First-principles data

The recoil ejection of Mo from the surface of clean Mo(100) surface (kick along the outward normal to the outermost Mo, 9 Mo-Mo bonds to the surface, 0.79 nm² cell at 0 K) was studied in DFT (r2SCAN) (remark: this method missed its lab check on differences between elements' cohesive energies), where its neutral Mo removal energy at frozen geometry equals 6.38 eV.
Within DD-r2SCAN, an Ir<sub>Ga</sub> center in β-gallium(III) oxide in #12 (6-coordinate Ga site, mean Ga–O bond length 2.00 Å, spin-only moments 1 μB (charge +1) and 0 μB (charge 0)) (remark: such values missed their lab check) is found to have a vertical PL energy, conduction band electron captured by the defect at q = +1 of 1.76 eV and a Franck-Condon photoionization energy for electron release from charge 0 of 3.42 eV.
the gas-phase reaction Hf(MeCp)2(CH3)2 + cyclo[NHSiH2NHSiH2] → Hf(NHSiH2NHSiH2CH3)(MeCp)2(CH3) (second reactant: a molecular model of a silazane ring of two Si; surface modeled: silicon nitride) was studied in ωB97X-D3(BJ) (remark: a structure keeps a stray imaginary mode), where its change in entropy from reactants to products at 298 K and 1 bar equals -175.5 J/(mol K) and its ΣZPE(products) − ΣZPE(reactants) equals 9.6 kJ/mol.
An O atom (bonded to 2 Ga and 1 Zn; 3.21 Å from the defect) at an O vacancy with one H 2.1 Å away (charge -1; as H on metal; the missing O was bonded to 1 Ga and 2 Zn; the metals nearest to the vacant site are Zn at 1.4 Å, Ga at 1.6 Å, Zn at 2.8 Å, Zn at 3.4 Å and Zn at 3.6 Å) in InGaZnO<sub>4</sub> with an amorphous structure was studied in DFT (r2SCAN) (remark: such values missed their lab check; a learned potential made the glass; metals trap two of the electrons, and in HSE06 such forms are almost never as stable as charge +1; the sign means little, as η is near 1), where its C_Q(¹⁷O) equals -2.88 MHz and its quadrupolar asymmetry equals 0.95.
The v<sub>N</sub>–Ga<sub>Al</sub> pair in wurtzite aluminum nitride in #186 (M<sub>tot</sub> = 1 μ_B at q = 0, M<sub>tot</sub> = 0 μ_B at q = -1, metastable state at q = 0) was studied in DFT (r2SCAN) (remark: a lower electronic state was found; such barriers missed their lab check, and real ones can be far lower), where its classical electron-capture energy barrier from the crossing of the configuration-coordinate curves, initial charge 0 equals 0.02 eV and its electron capture barrier from Marcus theory (initial charge state 0) equals 0.01 eV.
Within ωB97M-V//ωB97X-D3(BJ), the entrance-channel complex of the gas-phase RhCl(PF3)2 + SiH(CH3)3 → RhH(PF3)2 + SiCl(CH3)3 exchange reaction (singlet state) (remark: not checked against measurements) is found to have a H<sub>rel</sub> (298 K, separated reactants as zero) of -102.3 kJ/mol.
Within PBEsol on HSE06 geometries, the Ga<sub>Al</sub>–C<sub>Al</sub> pair in alpha-aluminum oxide in #167 (charge +2, spin 1/2, about C1 symmetry, nucleus: Ga with 5 O at 1.81 to 2.12 Å, part of the defect, 4.26 Å from the atom with the most spin) (remark: the isotropic part lacks core polarization) is found to have an isotropic hyperfine parameter a(⁶⁹Ga) of -7.32 MHz and an anisotropic part (A∥ − a<sub>iso</sub>)/2 of the ⁶⁹Ga hyperfine interaction of 1.09 MHz.
The ligand transfer F* + NbCl5 → Cl* + NbFCl4, which hands Cl to the added Zr atom (originally bonded to 6 F) on (100) surface of β-ZrF<sub>4</sub> with one ZrF<sub>4</sub> unit added (simulation cell with a 1.54 nm² cross-section parallel to the surface) was studied in transition-state theory on rev-vdW-DF2//r2SCAN+rVV10 (remark: r2SCAN+rVV10 missed its lab check on barriers; a higher saddle may lie on the way; a lower path may exist; the products lie above the transition state), where its log10 of the rate in s⁻¹ at which a free site reacts over the barrier with the gas at 1 Torr, 150 °C equals 3.7, its log10 of the rate in s⁻¹ at which a free site reacts over the barrier with the gas at 1 Torr, 250 °C equals 2.8, its log10 of the rate in s⁻¹ at which a free site reacts over the barrier with the gas at 1 Torr, 350 °C equals 2.3, its common logarithm of the elementary-step rate constant in s⁻¹ at 150 °C, referenced to the adsorbed state equals 10.2, its common logarithm of the elementary-step rate constant in s⁻¹ at 250 °C, referenced to the adsorbed state equals 10.7 and its common logarithm of the elementary-step rate constant in s⁻¹ at 350 °C, referenced to the adsorbed state equals 11.0.
Within LC-ωPBE-D3(BJ)/SMD//B3LYP-D4, the aqueous reaction HOOCCOOH + W(O)2(OH)(OW(O)2(OH)) → W(O)2(OH)(OC(O)(C(O)(OH))) + W(O)2(OH)2 (1 mol dm⁻³ in pure water, undissociated forms, no explicit solvent) (remark: checked against only a few measurements) is found to have a G(products) − G(reactants) at 25 °C of 35.2 kJ/mol.
a single V adatom on H/Ru(0001) (θ_H = 1 ML in fcc hollows) was studied in rev-vdW-DF2 (remark: the same calculation in r2SCAN+rVV10 missed its lab check on barriers), where its hopping diffusion barrier E<sub>hop</sub> along the lowest-barrier direction equals 0.784 eV.
Within DD-RSH-CAM, a Si<sub>i</sub> center in ordered Mg<sub>0.25</sub>Zn<sub>0.75</sub>Se in #215 (ordered alloy) (remark: a lower state may be missing; a charge may not be stable; this method missed its lab check on levels) is found to have a zero-phonon line (ZPL) for hole capture at q = +1 of 2.01 eV, a relaxation energy for hole capture in charge state +1 of 1.30 eV, a mean energy of the phonons coupled to hole capture by a centre of charge +1 of 17 meV, a Huang–Rhys factor (lower bound) for hole capture in the +1 charge state of 76.3, a ΔE<sub>b</sub> (classical, nonradiative hole capture, q = +1) of 0.10 eV and a vertical emission energy for radiative hole capture by the +1 state of 0.71 eV.
Within r2SCAN ΔSCF on r2SCAN+rVV10 geometries, a Cl atom (bonded to Si of the surface) of reacted HCl (split into Cl (on Si) and H (on Si)) on bare Si(111), with adatoms and rest atoms (2×2) (coverage 0.65 per nm²) (remark: not checked against measurements; the real surface's full reconstruction is left out; other products may be lower) is found to have a Cl 2p3/2 XPS chemical shift referenced to the Cl atom bonded to H in the free HCl molecule of -3.62 eV, a ΔBE_initial(Cl 2p3/2) vs. Cl bonded to H in HCl(g) of -0.31 eV and a final-state relaxation contribution to the Cl 2p3/2 chemical shift from chlorine bonded to hydrogen in the free HCl molecule of -3.31 eV.